Computed values

At the DFT-r2SCAN level, La2Pt4CuAl3 [P-4m2, No. 115] shows a calculated band gap with SOC of 0.00 eV. At the DFT-r2SCAN level, SrAuGa2Ge [Imm2] shows a calculated band gap with SOC of 0.00 eV.